DFT results

| compound | space group | system | theory | remark | result |
|---|---|---|---|---|---|
| monoclinic VZrSiGe | Pm | - | revPBE | - | average DOS within approximately ±0.2 eV of the Fermi level 0.676 states/eV per atom |
| tetragonal Al2CoRu | P4/mmm | -2.4% (001) biaxial strain | DFT (LDA) | - | average DOS within approximately ±0.2 eV of the Fermi level 0.532 states/eV per atom; Fermi velocity averaged over the Fermi surface 4.123 10⁵ m/s; E_strain 14.60 meV per atom; average in-plane normal stress (+ tensile, − compressive) -8.840 GPa |
| hexagonal NbHfC2 | P-6m2 | in the TaNbC2 lattice | SCAN | - | average DOS within approximately ±0.2 eV of the Fermi level 0.600 states/eV per atom; Fermi velocity averaged over the Fermi surface 3.339 10⁵ m/s |
| Heusler Co2MnSi | - | - | DFT (PBEsol) | - | average DOS within approximately ±0.2 eV of the Fermi level 0.308 states/eV per atom; Fermi velocity averaged over the Fermi surface 5.046 10⁵ m/s; spin polarization near the Fermi level 97.83 %; Hill-averaged shear modulus GH 119.4 GPa; E_Hill 308.4 GPa; C11 349.6 GPa |
| trigonal NbYBe2Si2 | P-3m1 | -2% (0001) biaxial strain | DFT (r2SCAN) | - | average DOS within approximately ±0.2 eV of the Fermi level 0.193 states/eV per atom |
| B2 NiMn | Pm-3m | - | DFT (PBE) | - | average DOS within approximately ±0.2 eV of the Fermi level 0.737 states/eV per atom; spin polarization near the Fermi level -58.84 %; largest atomic spin magnetic moment 3.512 μ_B |
| CuGeSb2S5 | P3m1 | +1% biaxial strain in the (0001) plane, other dimensions held | LDA (VWN) | - | average DOS within approximately ±0.2 eV of the Fermi level 0.470 states/eV per atom |
| tetragonal FeY2O4 | I4/mmm | at a pressure of 4 GPa | DFT (PBE) | - | average DOS within approximately ±0.2 eV of the Fermi level 0.330 states/eV per atom; spin polarization near the Fermi level -70.38 %; largest atomic spin magnetic moment 2.702 μ_B |
| tetragonal MnSr2N2F2 | I4/mmm | at a pressure of 10 GPa | DFT (PBE) | - | average DOS within approximately ±0.2 eV of the Fermi level 0.336 states/eV per atom; spin polarization near the Fermi level 15.45 %; largest atomic spin magnetic moment 1.602 μ_B |
| trigonal MoW2 | P-3m1 | - | DFT (PBEsol) | - | average DOS within approximately ±0.2 eV of the Fermi level 0.498 states/eV per atom; Fermi velocity averaged over the Fermi surface 7.931 10⁵ m/s |
| orthorhombic Al4Pt | Ccce | - | MS2 | - | average DOS within approximately ±0.2 eV of the Fermi level 0.312 states/eV per atom |
| trigonal GeZrSnS6 | P3m1 | in the HfZrSnS6 lattice | rev-vdW-DF2 | - | average DOS within approximately ±0.2 eV of the Fermi level 0.525 states/eV per atom |
| Pt5TlPb | P4/mmm | - | DFT (PBE) | - | average DOS within approximately ±0.2 eV of the Fermi level 0.453 states/eV per atom |
| monoclinic Cu3Ni2 | C2/m | (001) in-plane biaxial strain of +2%, no out-of-plane cell relaxation | DFT (PBEsol) | doubtful | average DOS within approximately ±0.2 eV of the Fermi level 0.793 states/eV per atom |
| trigonal AlWN2 | P3m1 | - | AM05 | - | average DOS within approximately ±0.2 eV of the Fermi level 0.662 states/eV per atom; Fermi velocity averaged over the Fermi surface 2.468 10⁵ m/s |
| orthorhombic CrB4 (chromium tetraboride) | Immm | (010) in-plane biaxial strain of +3%, no out-of-plane cell relaxation | DFT (PBEsol) | - | average DOS within approximately ±0.2 eV of the Fermi level 0.121 states/eV per atom; E_strain 31.17 meV per atom; average in-plane normal stress (+ tensile, − compressive) 22.06 GPa |
| cubic SnPbNb6 | Pm-3 | - | SCAN | - | average DOS within approximately ±0.2 eV of the Fermi level 1.295 states/eV per atom |
| orthorhombic NiYKO3 | Imm2 | in the KYPdO3 lattice | DFT (PBE) | doubtful | average DOS within approximately ±0.2 eV of the Fermi level 0.335 states/eV per atom |
| rhombohedral SnNi4Si3 | R3 | - | RPBE | - | average DOS within approximately ±0.2 eV of the Fermi level 0.460 states/eV per atom |
| rhombohedral GeSi3C | R3m | - | DFT (PBE) | - | average DOS within approximately ±0.2 eV of the Fermi level 0.102 states/eV per atom |
| hexagonal MoTiN2 | P-6m2 | -2.4% uniaxial strain parallel to [1-100] | DFT (PBE) | - | average DOS within approximately ±0.2 eV of the Fermi level 0.558 states/eV per atom; Fermi velocity averaged over the Fermi surface 2.501 10⁵ m/s; E_strain 7.882 meV per atom; uniaxial stress σ (positive in tension) -10.81 GPa |
| trigonal Sn3Si5 | P3m1 | in the Ge3Si5 lattice | DFT (r2SCAN) | - | average DOS within approximately ±0.2 eV of the Fermi level 0.096 states/eV per atom |
| vacancy-ordered double perovskite potassium hexabromoosmate(IV) | - | uniaxial [001] strain of +2%, laterally clamped | DFT (PBEsol) | - | average DOS within approximately ±0.2 eV of the Fermi level 0.537 states/eV per atom; spin polarization near the Fermi level -96.47 %; largest atomic spin magnetic moment 1.398 μ_B; E_strain 0.734 meV per atom; uniaxial stress σ (positive in tension) 0.414 GPa |
| tetragonal WHfO4 | I-4m2 | in the HfTiO4 lattice | DFT (PBE) | - | average DOS within approximately ±0.2 eV of the Fermi level 0.485 states/eV per atom |
| monoclinic Sn2MoS6 | C2/m | uniaxial [100] strain of +2%, laterally clamped | optB88-vdW | - | average DOS within approximately ±0.2 eV of the Fermi level 0.465 states/eV per atom; spin polarization near the Fermi level 34.95 %; largest atomic spin magnetic moment 0.465 μ_B |
| trigonal Pb3Sn2Si3 | P3m1 | at a pressure of 2 GPa | DFT (PBEsol) | - | average DOS within approximately ±0.2 eV of the Fermi level 0.310 states/eV per atom |
| rhombohedral Al4Ni3Pt | R3 | +0.5% uniaxial strain parallel to [0001] | AM05 | - | average DOS within approximately ±0.2 eV of the Fermi level 0.256 states/eV per atom |
| SbAl2P3 | P3m1 | - | DFT (PBE) | - | average DOS within approximately ±0.2 eV of the Fermi level 0.275 states/eV per atom |
| orthorhombic TiWO4 | Cmmm | - | TPSS | - | average DOS within approximately ±0.2 eV of the Fermi level 0.587 states/eV per atom |
| Ge2S2TeSe | - | sheet, +0.8% biaxial strain in its plane | DFT (r2SCAN) | - | average DOS within approximately ±0.2 eV of the Fermi level 0.277 states/eV per atom |
| L12 Pt3Sc | Pm-3m | - | DFT (PBEsol) | - | average DOS within approximately ±0.2 eV of the Fermi level 0.673 states/eV per atom; Fermi velocity averaged over the Fermi surface 3.918 10⁵ m/s; free-carrier plasma energy averaged over all directions 4.859 eV; ρ × λ (directional average) 10.32 10⁻¹⁶ Ω m² |
| orthorhombic TaNb2TiSi4 | Pmm2 | uniaxial [100] strain of +2%, laterally clamped | DFT (PBEsol) | - | average DOS within approximately ±0.2 eV of the Fermi level 0.486 states/eV per atom; E_strain 4.157 meV per atom; uniaxial stress σ (positive in tension) 4.324 GPa |